Calculated properties

| formula | space group | functional | result | lab value |
|---|---|---|---|---|
| cubic GdZn | Pm-3m, no. 221 | r2SCAN | D_calc 8.03 g/cm^3; decomposition energy ΔEd (compound minus competing phases) -13 meV/atom; atomisation energy per atom 3.09 eV atom⁻¹; N(EF) 0.62 per eV per atom | density 7.923 g/cm³ (CsCl type, powder, 302 K, X-ray diffraction) |
| CdSiP2 chalcopyrite | - | r2SCAN | D_calc 3.96 g/cm^3; decomposition energy ΔEd (compound minus competing phases) -114 meV/atom; atomisation energy per atom 3.42 eV atom⁻¹ | density 4 g/cm³ (chalcopyrite) |
| orthorhombic Li2RhCu | Pmmm, no. 47 | r2SCAN+rVV10 | D_calc 6.03 g/cm^3; decomposition energy ΔEd (compound minus competing phases) 27 meV/atom; atomisation energy per atom 3.36 eV atom⁻¹; N(EF) 0.36 per eV per atom | - |
| orthorhombic La8Ir24Ga15As | Cmm2, no. 35 | r2SCAN | D_calc 13.41 g/cm^3; decomposition energy ΔEd (compound minus competing phases) 0 meV/atom; atomisation energy per atom 5.92 eV atom⁻¹; N(EF) 0.53 per eV per atom | - |
| Sr4ZrRu3O12 | C2/m | r2SCAN | D_calc 5.89 g/cm^3; decomposition energy ΔEd (compound minus competing phases) 23 meV/atom; atomisation energy per atom 5.71 eV atom⁻¹ | - |
| Sc3In2Se6 | C2/m | r2SCAN+rVV10 | D_calc 5.02 g/cm^3; decomposition energy ΔEd (compound minus competing phases) 70 meV/atom; atomisation energy per atom 4.56 eV atom⁻¹; N(EF) 0.30 per eV per atom | - |
| monoclinic Mn9Co8Al18As | C2/m, no. 12 | r2SCAN | D_calc 5.49 g/cm^3; decomposition energy ΔEd (compound minus competing phases) 98 meV/atom; atomisation energy per atom 4.07 eV atom⁻¹; N(EF) 0.37 per eV per atom | - |
| orthorhombic ordered Ga0.5Al0.5As0.5P0.5 | I212121, no. 24 | r2SCAN | D_calc 3.90 g/cm^3; decomposition energy ΔEd (compound minus competing phases) 19 meV/atom; atomisation energy per atom 3.75 eV atom⁻¹ | - |
| monoclinic V3Si2O8 | P21/c, no. 14 | r2SCAN | D_calc 3.94 g/cm^3; decomposition energy ΔEd (compound minus competing phases) 46 meV/atom; atomisation energy per atom 6.27 eV atom⁻¹ | - |
| Hf8ON2 | C2/m | r2SCAN | D_calc 13.28 g/cm^3; decomposition energy ΔEd (compound minus competing phases) 31 meV/atom; atomisation energy per atom 7.02 eV atom⁻¹; N(EF) 0.43 per eV per atom | - |
| tetragonal BeCN2 | I-4m2, no. 119 | r2SCAN | D_calc 2.15 g/cm^3; decomposition energy ΔEd (compound minus competing phases) 57 meV/atom; atomisation energy per atom 5.79 eV atom⁻¹ | - |
| orthorhombic HoMoB4 | Pbam, no. 55 | r2SCAN+rVV10 | D_calc 8.08 g/cm^3; decomposition energy ΔEd (compound minus competing phases) -44 meV/atom | - |
| monoclinic Hf2TaC2 | C2/c, no. 15 | r2SCAN | D_calc 13.08 g/cm^3; decomposition energy ΔEd (compound minus competing phases) 79 meV/atom; atomisation energy per atom 8.01 eV atom⁻¹; N(EF) 0.32 per eV per atom | - |
| tetragonal Rh2FeSn | I4/mmm, no. 139 | r2SCAN | D_calc 10.57 g/cm^3; decomposition energy ΔEd (compound minus competing phases) -22 meV/atom; atomisation energy per atom 5.09 eV atom⁻¹; N(EF) 0.26 per eV per atom | - |
| alpha-ThSi2-type LaSi2 | I41/amd, no. 141 | r2SCAN | D_calc 4.94 g/cm^3; decomposition energy ΔEd (compound minus competing phases) -14 meV/atom; atomisation energy per atom 5.13 eV atom⁻¹; N(EF) 0.44 per eV per atom | density 5.05 g/cm³ (α-ThSi2 type) |
| tetragonal SrN2 | I4/mmm, no. 139 | r2SCAN+rVV10 | D_calc 4.21 g/cm^3; decomposition energy ΔEd (compound minus competing phases) -204 meV/atom; atomisation energy per atom 4.58 eV atom⁻¹; N(EF) 0.06 per eV per atom | - |